First-principles data

| Compound | Space group | System | Method | Remark | Result |
|---|---|---|---|---|---|
| diamond cubic Si | No. 227 | H interstitial defect (H<sub>i</sub>), charge 0, spin 1/2, about D3d symmetry, nucleus: Si with 4 Si at 2.36 Å, 6.68 Å from the atom with the most spin, mean of 6 alike | r2SCAN on HSE06 geometries | this charge is never the stable one; probably depends on the cell's size; rough, as it's sensitive to the k-mesh; the isotropic part lacks core polarization | ²⁹Si isotropic hyperfine coupling constant -7.51 MHz; silicon-29 dipolar hyperfine coupling constant (A∥ − A<sub>iso</sub>)/2 -0.02 MHz |
| bare Cu(111) | - | ordered monolayer of the thiol C6H5F9S (R-SH → RS* + ½ H2, R = 1H,1H,2H,2H-perfluorohexyl), 3.04 molecules per nm², 1 per cell | rev-vdW-DF2 | this kind of calculation missed its lab check; without the metal adatoms that real thiolates bind | SAM thickness (uncoated surface's top atom to molecules' top atom, H atoms excluded) 8.2 angstrom |
| amorphous SiO<sub>2</sub> with 4.1×10¹⁴ OH/cm² | - | reaction O-H* + MoCp2H2 → O-MoH(C5H5)2* + H2 (MoCp2H2 = bis(cyclopentadienyl)dihydridomolybdenum), 1.45 nm² cell, gas at 10 Pa | transition-state theory on ωB97M-V//r2SCAN+rVV10 | r2SCAN+rVV10 missed its lab check on sticking probabilities; a higher saddle may lie on the way; one patch of a glass that a learned potential made; the adsorbed and transition states count from slightly different forms of the surface; the reference surface relaxed to a lower form; the slab has a lower form; the surface rearranged as it relaxed | log10 of the net rate per site in s⁻¹ at 150 °C, for this reaction in the absence of competing ones -4.3; log10 of the net rate per site in s⁻¹ at 250 °C, for this reaction in the absence of competing ones -2.7; log10 of the net rate per site in s⁻¹ at 350 °C, for this reaction in the absence of competing ones -2.3; log10 of the net rate per site in s⁻¹ at 450 °C, for this reaction in the absence of competing ones -2.0 |
| one Cu atom on free-standing pristine monolayer 1T-SnS2 | - | - | HSE06+rVV10 on r2SCAN+rVV10 geometries | not checked against measurements | through-plane migration barrier across the sheet from the landing site 2.10 eV |
| amorphous Al2O3 with 7.2 OH per nm² | - | reaction SiH3(nBu) → SiH2(nBu)* + H* (SiH3(nBu) = butylsilane), 1.11 nm² cell | rev-vdW-DF2//r2SCAN+rVV10 | r2SCAN+rVV10 missed its lab check on barriers; includes a surface proton's move; one patch of a glass that a learned potential made; the slab has a lower form | activation barrier from the adsorbed state 0.93 eV |
| the gas-phase ion-pair formation e⁻ + SiMe2I → SiMeI⁺ + CH3⁻ + e⁻ | - | - | B2GP-PLYP-D3(BJ)//ωB97X-D3(BJ) | not checked against measurements | thermochemical threshold at 0 K 10.62 eV |
| single ZrSe<sub>2</sub> sheet on a polar monolayer Ga<sub>2</sub>Se<sub>3</sub> substrate of the α-In<sub>2</sub>Se<sub>3</sub> structure type | - | 1×1 on 1×1 cells, the polar layer strained to fit, the polar layer's dipole towards ZrSe2, which lies on its fourfold side | HSE06 on r2SCAN+rVV10 geometries | not checked against measurements | valence band maximum of ZrSe<sub>2</sub> relative to that of the polar layer -0.829 eV; energy of the highest ZrSe<sub>2</sub> valence state with respect to the vacuum underneath the polar layer -7.488 eV; CBM of ZrSe<sub>2</sub> relative to the CBM of the polar layer -1.609 eV; conduction-band minimum (CBM) energy of ZrSe<sub>2</sub>, with the vacuum level below the polar layer set to zero -6.301 eV |
| gas-phase ion-pair formation e⁻ + CoCp(PH3) → CoCp⁻ + PH3⁺ + e⁻ | - | - | ωB97M-V//ωB97X-D3(BJ) | not checked against measurements; a structure keeps a stray imaginary mode | thermochemical threshold at 0 K 10.61 eV |
| MgCl<sub>2</sub> (10-14) surface | - | reaction Mg(N2H4)* + N2H4(g) → Mg(N2H4)2* at a top Mg atom (originally bonded to 5 Cl), 1.56 nm² cell | HSE06-D3(BJ)//r2SCAN+rVV10 | not checked against measurements | reaction energy ΔE for taking up the ligand -1.53 eV |
| O substituting for one Cu atom at a depth of 3.5 Å in Al-terminated θ-CuAl<sub>2</sub>(001) | - | O relaxes off the site | rev-vdW-DF2 | this method missed its lab check on pure metals; metastable, as the impurity lies lower away from the site | substitutional formation energy E<sub>f</sub> (μ_O from gaseous H<sub>2</sub>O minus H<sub>2</sub>, μ_Cu from bulk solid Cu) 0.12 eV |
| HfSi | No. 62 | 0.2 at.% excess Si | r2SCAN + dilute-defect thermodynamics | this method missed its lab check on diffusion in compounds | effective activation energy for Si vacancy-mediated diffusion along the a axis at 300 °C (formation + migration) 7.57 eV; Arrhenius activation energy of D<sub>a</sub> for the Hf antisite-vacancy pair at 300 °C, including defect formation and migration 14.87 eV; effective activation energy for Si interstitial-mediated diffusion along the a axis at 300 °C (formation + migration) 4.25 eV |
| gas-phase reaction AlHMe2 → AlMe + CH4 | - | - | ωB97M(2)//PBE0-D3(BJ) | not checked against measurements | ΔH<sub>rxn</sub> at 298 K 99.7 kJ/mol |